DFT results

| formula | system | method | remark | mean internuclear distance r of the bonds taking part in the stretch [Å] |
|---|---|---|---|---|
| amorphous SiO$_2$ surface model (OH coverage = 4.1 nm⁻²) | band of the O-H stretch of hydrogen-bonded OH bonded to Si (the lower in wavenumber of 2 such; one mode per cell) at the reacting site after the step O-H* + O-Hf(C5H5)(NMe2)2* → (O)2Hf(C5H5)(NMe2)* + HNMe2 (earlier: HfCp(NMe2)3 binds at O-H and loses NMe2 as HNMe2), slab model with a cell area of 1.5 nm² | rev-vdW-DF2 | one small patch, and a learned potential made the glass; the product may have lower forms | 1.004 |
| otherwise H-covered Si(110) | band of the antisymmetric N-H stretch of NH2 bonded to Si (one mode per cell) at the reacting site after the step NH3(g) → NH2* + H* (at two bonded surface atoms (bare Si and bare Si)), 1.3 nm² cell | GGA-PBEsol | the product may have lower forms | 1.023 |